{"compound": "Pb4S3Te", "space_group": "Cm", "system": "neutral sulfur vacancy (VS) (4-fold site), 32-atom supercell", "method": "CAM-B3LYP+SOC", "remark": "doubtful: the k-points may have missed a band edge, or a crossing of bands", "calculated widest gap near the Fermi level [eV]": 1.550, "calculated gap between filled and empty levels [eV]": 1.550}
{"compound": "RhCuAl2", "space_group": "Fm-3m", "system": "Pb substituting for Al, 1 in 16", "method": "LDA", "density of states within about 0.4 eV of the Fermi level [states/eV per atom]": 0.365}
{"compound": "L12 TiAl3", "space_group": "Pm-3m", "system": "Cd substituting for Ti, 1 in 8", "method": "LDA", "remark": "doubtful: it includes the strain energy of another functional's geometry", "substitution energy [eV]": 2.66}
{"compound": "L10 AuCu", "space_group": "P4/mmm", "system": "Pt substituting for Au, 1 in 16", "method": "r2SCAN+SOC", "density of states within about 0.4 eV of the Fermi level [states/eV per atom]": 0.271}